[r²SCAN+rVV10 on rescaled r²SCAN geometries] Al3 Ti1 in I4/mmm, I bound to the Ti vacancy (remark: not checked against measurements; the lowest interstitial has a host atom off its site, which may take a high barrier to reach; a lower, broken-up form of the interstitial isn't counted): log10 of the vacancy concentration per host atom required to trap 50% of the I at 100 °C = -44.6, log10 of the vacancy concentration per host atom required to trap 50% of the I at 400 °C = -25.2, log10 of the vacancy concentration per host atom required to trap 50% of the I at 800 °C = -16.2
[r2SCAN] Co1 Si1 in P2₁3, I bound to the Co vacancy (remark: not checked against measurements; the small cell strains the interstitial, raising its energy): log10 of the vacancy concentration per host atom required to trap 50% of the I at 100 °C = -47.8, log10 of the vacancy concentration per host atom required to trap 50% of the I at 400 °C = -26.4, log10 of the vacancy concentration per host atom required to trap 50% of the I at 800 °C = -16.4